{"formula": "gas-phase dissociative electron attachment e⁻ + TaO(OMe)2 → Ta(OMe)2 + O⁻", "xc": "CCSD(T)//ωB97X-D3(BJ)", "remark": "not checked against measurements; a ground state's spin is unsure", "Eth (thermochemical, 0 K) [eV]": 6.30}
{"formula": "gas-phase ion-pair formation e⁻ + CuH(dmap) → Cu(dmap)⁺ + H⁻ + e⁻", "case": "dmap: 1-dimethylamino-2-propoxo", "xc": "B2GP-PLYP-D3(BJ)//ωB97X-D3(BJ)", "remark": "not checked against measurements", "Eth (thermochemical, 0 K) [eV]": 8.76}
{"formula": "process e⁻ + Sn(NH2)4 → Sn(NH2)3 + NH2⁻ (dissociative attachment, gas phase)", "xc": "PBE0-D3(BJ)//ωB97X-D3(BJ)", "remark": "not checked against measurements", "Eth (thermochemical, 0 K) [eV]": 2.42}
{"formula": "gas-phase DEA reaction SnO(OH) + e⁻ → Sn(OH) + O⁻", "xc": "CCSD(T)//ωB97X-D3(BJ)", "remark": "not checked against measurements", "Eth (thermochemical, 0 K) [eV]": 2.11}
{"formula": "gas-phase dissociative electron attachment e⁻ + InMe(nPr) → In(nPr)⁻ + CH3", "xc": "B2GP-PLYP-D3(BJ)//ωB97X-D3(BJ)", "remark": "not checked against measurements", "Eth (thermochemical, 0 K) [eV]": 0.88}
{"formula": "gas-phase dissociative electron attachment e⁻ + GaMe2(SMe) → GaMe(SMe) + CH3⁻", "xc": "r²SCAN-D4//ωB97X-D3(BJ)", "remark": "not checked against measurements", "Eth (thermochemical, 0 K) [eV]": 3.05}
{"formula": "O⁻ formation from gaseous WOBr2 by electron-induced ion-pair dissociation, leaving WBr2⁺", "xc": "B2GP-PLYP-D3(BJ)//ωB97X-D3(BJ)", "remark": "not checked against measurements; a ground state's spin is unsure", "Eth (thermochemical, 0 K) [eV]": 14.28}
{"formula": "process LiH(g) + e⁻ → Li⁺(g) + H(g) + 2e⁻", "xc": "r²SCAN-D4//ωB97X-D3(BJ)", "remark": "not checked against measurements", "Eth (thermochemical, 0 K) [eV]": 7.67}
{"formula": "gas-phase dissociative ionization e⁻ + AlMeCl → AlCl + CH3⁺ + 2 e⁻", "xc": "PBE0-D3(BJ)//ωB97X-D3(BJ)", "remark": "not checked against measurements", "Eth (thermochemical, 0 K) [eV]": 11.56}
{"formula": "gas-phase electron-impact dissociative ionization e + InO(OH) → In(OH)⁺ + O + 2e", "xc": "r²SCAN-D4//ωB97X-D3(BJ)", "remark": "not checked against measurements", "Eth (thermochemical, 0 K) [eV]": 11.49}
{"formula": "electron-attachment-induced fragmentation of vapor-phase AsOBr2 into AsOBr⁻ and neutral Br", "xc": "PBE0-D3(BJ)//ωB97X-D3(BJ)", "remark": "not checked against measurements", "Eth (thermochemical, 0 K) [eV]": -0.84}
{"formula": "the gas-phase dissociative ionization e⁻ + Ir(SiH3)(CO) → Ir(SiH3)⁺ (rearranged) + CO + 2 e⁻", "xc": "r²SCAN-D4//ωB97X-D3(BJ)", "remark": "not checked against measurements", "Eth (thermochemical, 0 K) [eV]": 9.95}